C substituting for Hf near the a-HfO₂/a-SiO₂ interface, 0.1 Å deep in the a-SiO₂ layer measured from interface 2, bonded to 7 O / HSE06 hybrid DFT (remark: one site in one model; a metastable level; includes a wider rearrangement of the stack; not converged with the cell's size; this method missed its lab check) / +1/0 CTL referenced to the VBM of amorphous HfO₂: 0.67 eV / (+1/0) charge transition level below the CBM of amorphous HfO₂: 4.88 eV / +1/0 CTL referenced to the VBM of amorphous SiO₂: 1.13 eV / (+1/0) charge transition level below the CBM of amorphous SiO₂: 6.34 eV / 0/-1 CTL referenced to the VBM of amorphous HfO₂: 4.68 eV / (0/-1) charge transition level below the CBM of amorphous HfO₂: 0.88 eV